Relaxed structures from a DFT study of the aqueous cleavage of the Si-O bond of SiF3-OSi(CH3)3 (a cluster model of a silylated oxide or low-k film) by water; 3 further explicit waters

They can include metastable forms and fragments. Learned potentials proposed many of the starting structures.

The reactants' complex (3 C, 3 F, 17 H, 5 O and 2 Si atoms, singlet), relaxed in B3LYP-D4 in a continuum of water:
30
pbc="F F F"
C 1.495 -0.117 -1.79
Si 1.619 0.065 0.054
C 1.501 -1.569 0.932
C 3.144 1.006 0.556
O 0.279 0.977 0.537
Si -0.327 2.11 1.448
F -1.228 1.615 2.66
F -1.062 3.289 0.678
F 0.865 2.879 2.198
O -2.572 0.967 0.345
O -1.689 -2.29 -1.363
O -2.178 -1.57 1.25
O -2.119 0.276 -2.252
H 2.379 -0.652 -2.176
H 1.449 0.867 -2.283
H 0.6 -0.692 -2.073
H 2.387 -2.187 0.708
H 0.607 -2.128 0.614
H 1.452 -1.427 2.025
H 3.203 1.12 1.65
H 4.046 0.466 0.221
H 3.16 2.01 0.102
H -2.455 0.823 -0.628
H -3.421 1.423 0.448
H -1.859 -2.125 -0.402
H -1.271 0.63 -2.561
H -1.933 -0.669 -2.026
H -2.351 -0.623 1.019
H -2.376 -2.916 -1.638
H -1.347 -1.559 1.747

The products' complex (3 C, 3 F, 17 H, 5 O and 2 Si atoms, singlet), relaxed in B3LYP-D4 in a continuum of water:
30
pbc="F F F"
C 2.127 2.133 0.854
Si 0.546 1.202 1.158
C -0.798 1.715 -0.029
C -0.034 1.333 2.923
O 0.942 -0.424 0.858
Si -1.886 -2.29 -0.652
F -3.388 -1.584 -0.231
F -2.646 -3.723 -0.896
F -0.411 -2.994 -1.066
O 0.628 -0.591 -3.022
O 2.265 -0.984 -1.192
O -1.268 -1.956 0.875
O -1.727 -1.244 -1.953
H 1.977 3.21 1.032
H 2.467 2.006 -0.187
H 2.929 1.784 1.524
H -1.05 2.779 0.114
H -1.715 1.125 0.129
H -0.475 1.576 -1.073
H -0.923 0.703 3.091
H 0.753 1.014 3.625
H -0.307 2.374 3.163
H 1.734 -0.779 -0.306
H 1.583 -0.822 -1.998
H 2.509 -1.926 -1.187
H 0.179 -1.059 0.909
H -1.901 -1.525 1.47
H 0.601 0.353 -3.242
H -2.439 -0.594 -2.041
H -0.272 -0.81 -2.648

An intermediate (3 C, 3 F, 17 H, 5 O and 2 Si atoms, singlet), relaxed in B3LYP-D4 in a continuum of water:
30
pbc="F F F"
C 2.422 -0.713 0.449
Si 1.417 0.699 -0.244
C 0.852 0.307 -1.98
C 2.411 2.279 -0.194
O 0.082 0.844 0.739
Si -1.408 1.524 0.751
F -0.99 2.774 -0.339
F -1.722 2.662 1.892
F -1.973 0.335 1.875
O -0.842 -2.77 -0.104
O -2.625 1.009 -0.29
O -2.843 -1.568 -0.967
O -0.56 -1.903 2.237
H 3.359 -0.839 -0.118
H 1.864 -1.662 0.398
H 2.686 -0.529 1.504
H 0.238 -0.609 -1.993
H 0.251 1.128 -2.403
H 1.718 0.142 -2.643
H 1.838 3.127 -0.602
H 2.701 2.527 0.841
H 3.335 2.172 -0.787
H -3.653 -1.93 -0.575
H 0.369 -1.697 2.428
H -1.015 -1.028 2.177
H -2.667 1.524 -1.11
H -1.696 -2.254 -0.48
H -2.806 -0.611 -0.688
H -0.67 -2.426 0.875
H -0.075 -2.513 -0.648

An intermediate (3 C, 3 F, 17 H, 5 O and 2 Si atoms, singlet), relaxed in B3LYP-D4 in a continuum of water:
30
pbc="F F F"
C -2.963 0.685 0.578
Si -1.299 -0.137 0.609
C -0.361 0.266 2.162
C -1.391 -1.967 0.314
O -0.352 0.554 -0.669
Si -0.262 0.171 -2.456
F -0.231 -0.128 -4.106
F -1.838 -0.226 -2.385
F 0.124 1.733 -2.697
O 1.301 2.29 0.094
O 0.916 -0.943 -2.122
O 2.425 -1.549 0.105
O 3.31 0.832 1.078
H -3.569 0.334 1.43
H -3.51 0.458 -0.35
H -2.859 1.779 0.663
H -0.272 1.353 2.315
H 0.65 -0.169 2.142
H -0.898 -0.156 3.028
H -1.878 -2.208 -0.642
H -0.389 -2.424 0.323
H -1.982 -2.429 1.123
H 2.086 1.803 0.475
H 0.34 1.281 -0.365
H 1.273 -1.405 -2.896
H 1.844 -1.328 -0.66
H 1.846 -2.005 0.735
H 3.009 -0.066 0.782
H 1.643 2.799 -0.657
H 3.288 0.803 2.046

An intermediate (3 C, 3 F, 17 H, 5 O and 2 Si atoms, singlet), relaxed in B3LYP-D4 in a continuum of water:
30
pbc="F F F"
C 0.971 -2.249 0.037
Si 1.435 -0.45 0.259
C 1.438 -0.023 2.079
C 3.121 -0.13 -0.486
O 0.317 0.537 -0.443
Si -0.424 0.815 -1.914
F 0.628 2 -2.457
F 0.339 -0.413 -2.762
F -1.493 1.094 -3.192
O -1.438 2.152 -1.021
O -1.778 -0.48 -1.369
O -1.833 1.903 1.528
O -2.3 -0.796 1.238
H 0.95 -2.529 -1.028
H -0.023 -2.461 0.464
H 1.702 -2.898 0.546
H 1.682 1.042 2.236
H 2.181 -0.626 2.628
H 0.449 -0.214 2.527
H 3.892 -0.743 0.01
H 3.132 -0.376 -1.561
H 3.407 0.929 -0.376
H -2.28 2.406 -1.432
H -3.198 -1.109 1.432
H -1.963 -0.606 -0.396
H -2.632 -0.418 -1.828
H -1.576 2.071 -0.015
H -1.01 2.056 2.017
H -1.708 -1.415 1.696
H -1.99 0.931 1.584

An intermediate (3 C, 3 F, 17 H, 5 O and 2 Si atoms, singlet), relaxed in B3LYP-D4 in a continuum of water:
30
pbc="F F F"
C 0.893 0.079 2.608
Si -0.548 -0.148 1.45
C -2.081 0.708 2.07
C -0.875 -1.951 1.119
O -0.14 0.529 -0.039
Si 0.823 1.724 -0.598
F 0.319 2.552 -1.905
F 0.253 2.924 0.417
F 2.322 1.885 0.019
O 1.63 0.577 -1.83
O 0.085 -0.323 -3.719
O 2.687 -1.502 -0.603
O -2.04 -0.226 -2.021
H 1.805 -0.388 2.202
H 0.673 -0.393 3.58
H 1.102 1.146 2.79
H -2.415 0.261 3.021
H -2.904 0.611 1.342
H -1.897 1.781 2.24
H -1.166 -2.464 2.052
H 0.023 -2.451 0.722
H -1.691 -2.081 0.391
H -1.46 0.05 -1.281
H 2.932 -1.236 0.298
H -0.785 -0.288 -3.245
H 1.049 0.244 -2.595
H 2.012 -2.188 -0.477
H -2.655 0.513 -2.145
H 0.001 0.291 -4.464
H 2.047 -0.232 -1.398

The products' complex (3 C, 3 F, 17 H, 5 O and 2 Si atoms, singlet), relaxed in B3LYP-D4 in a continuum of water:
30
pbc="F F F"
C 1.548 -1.329 1.958
Si -0.145 -1.178 1.186
C -0.686 -2.817 0.478
C -1.381 -0.486 2.393
O -0.063 -0.037 -0.052
Si -2.379 1.048 -1.349
F -2.121 1.942 -0.06
F -3.729 1.658 -1.951
F -2.805 -0.407 -0.874
O -1.312 1.134 -2.516
O 2.595 2.287 -1.8
O 1.106 0.169 -2.494
O 1.076 2.402 0.473
H 2.288 -1.679 1.219
H 1.535 -2.052 2.792
H 1.891 -0.359 2.353
H -0.728 -3.583 1.27
H -1.683 -2.743 0.017
H 0.024 -3.166 -0.29
H -1.075 0.517 2.734
H -2.381 -0.405 1.94
H -1.458 -1.137 3.279
H 0.593 1.55 0.336
H -0.379 0.751 -2.526
H 2.108 2.407 -0.944
H 3.514 2.109 -1.547
H 0.479 -0.244 -0.842
H 1.415 -0.349 -3.253
H 0.396 3.089 0.415
H 1.76 0.907 -2.346
